{"compound": "Se₂S", "space_group": "C2", "method": "r²SCAN+D3(BJ)", "remark": "doubtful: it relaxed to a cell whose proportions differ from the given one's by over 8%", "mean atomic volume [Å³ per atom]": 26}
{"compound": "In₃AlP₃As", "space_group": "Pmm2", "method": "DFT-HSE06", "ρ [g/cm3]": 4.491, "mean nearest-neighbour distance [Å]": 2.505, "cell length a [Å]": 4.122, "lattice constant b [Å]": 4.136, "cell parameter along the c axis [Å]": 11.70, "⟨dNN⟩ (In site, 4-fold coordination) [Å]": 2.560}